According to r²SCAN, rhombohedral perovskite lanthanum gallium oxide (at p = 5 GPa) has a change in volume of -2.482 %.

At the r²SCAN level, L10 CoPt (uniaxial strain ε = -1.2% along [110]) shows a lowest optical phonon at the zone centre (negative if imaginary) of 150.3 cm⁻¹.

According to r²SCAN, Hf2Ir2BiSb [P-4m2] has a calculated band gap of 0.47 eV.

At the r²SCAN level, PBiO5 [No. 15] shows a calculated smallest direct gap of 1.555 eV.